{"formula": "CdAt2", "sg": "P-3m1", "case": "sheet, 2 layers", "xc": "rev-vdW-DF2", "electron affinity χ [eV]": 4.4}
{"formula": "B1 PbTe(110)", "case": "13.7 Å film", "xc": "r2SCAN", "mean distance to the closest neighbouring atom [Å]": 3.081, "slab thickness between the outermost nuclei [Å]": 11.85, "shortest interatomic contact [Å]": 3.061}
{"formula": "Sr3Ni3Ga4", "sg": "R3m", "case": "(11-20) surface, 10.3 Å film", "xc": "PBEsol", "electron work function [eV]": 3.1}
{"formula": "Ba1 P2 Sr1 Zn1(100)", "sg": "Cmc21, no. 36", "case": "6.4 Å film", "xc": "PBEsol", "ionisation energy [eV]": 3.6}